DFT results

Formula  Symmetry  Method  Remark  Result
CuNbO3 (110) (C2/m) on top of cadmium sulfide (10-10) (P63mc)  -  r²SCAN+rVV10 with HSE06 band edges  -  hole barrier from the film into the substrate -0.0507 eV; electron barrier from the substrate into the film -0.000717 eV
zirconium nitride (100) (Fm-3m)/gallium nitride (100) (F-43m)  -  r²SCAN+rVV10 with HSE06 band edges  this method failed a lab check: a barrier's change between two metals on one substrate  electron barrier height 1.05 eV; hole barrier height 1.95 eV
Pnma CaSnO3(010) on Fd-3m Si(100), fit 3  -  r²SCAN+rVV10  -  work per unit area to separate the interface into two free surfaces 2.16 J/m2; shortest interatomic distance across the interface 1.65 angstrom; interface dipole -1.01 eV
Hg0.5625Cd0.4375S0.75Se0.25/Hg0.0625Cd0.8125Mg0.125S0.8125Se0.1875 on InP(001)  -  HSE06+SOC  -  electron barrier from the first layer into the second layer 0.728 eV; hole barrier from the first layer into the second layer 0.412 eV; calculated band gap of the first layer 0.860 eV; calculated band gap of the second layer 2.00 eV
Sn(100) on YPO4(100) (zircon structure)  -  r²SCAN+rVV10 with HSE06 band edges  -  electron barrier height 3.50 eV
lanthanum (0001) (P63/mmc) covered by iron rhodium (111) (Pm-3m)  -  r²SCAN+rVV10  -  work per unit area to separate the interface into two free surfaces 3.80 J/m2; shortest interatomic distance across the interface 2.60 angstrom; CPD 1.19 eV
junction between In0.1875Al0.625Ga0.1875N and gallium nitride, pseudomorphic on GaN(0001)  -  HSE06+SOC  this method failed a lab check: barrier for holes  hole barrier from the first layer into the second layer -0.267 eV
zinc (0001) (P63/mmc)/sodium sulfide (110) (Fm-3m), coincidence cell 2  -  r²SCAN+rVV10 with HSE06 band edges  this method failed a lab check: a barrier's change between two metals on one substrate  electron barrier height 0.992 eV; hole barrier height 2.59 eV
copper zinc germanium sulfide (001) (I-42m) covered by NdPt2 (100) (Fd-3m)  -  r²SCAN+rVV10  -  shortest interatomic distance across the interface 2.48 angstrom; interface dipole -1.25 eV
molybdenum monoboride (001) (I41/amd) covered by sodium (100) (Im-3m)  -  r²SCAN+rVV10  -  work per unit area to separate the interface into two free surfaces 0.999 J/m2; shortest interatomic distance across the interface 2.50 angstrom; CPD -1.98 eV
hafnium silicate (101) (I41/amd) on top of hafnium disulfide (0001) (P-3m1)  -  r²SCAN+rVV10 with HSE06 band edges  -  hole barrier from the film into the substrate 0.0399 eV; electron barrier from the substrate into the film 5.48 eV
Ca2 Mg1 Ni16  R3m  r2SCAN meta-GGA  -  net magnetization 0.46 μB/atom
copper indium sulfide (110) (I-42d) covered by aluminum arsenide (110) (F-43m), coincidence cell 3  -  r²SCAN+rVV10  -  work per unit area to separate the interface into two free surfaces 0.750 J/m2; shortest interatomic distance across the interface 2.27 angstrom; interface dipole -0.103 eV
WTeS/molybdenum diselenide bilayer  -  r²SCAN+rVV10 with HSE06 band edges  this method failed a lab check: barrier for holes  hole barrier from the bottom layer into the top layer 0.390 eV
NdZn (110) (Pm-3m) covered by Ti3Ge (101) (I-4), coincidence cell 3  -  r²SCAN+rVV10  -  work per unit area to separate the interface into two free surfaces 2.43 J/m2; shortest interatomic distance across the interface 2.43 angstrom; CPD 0.700 eV
Fm-3m LaBi(100) on R3m MoS2(0001)  -  r²SCAN+rVV10  -  shortest interatomic distance across the interface 3.17 angstrom; interface dipole -0.842 eV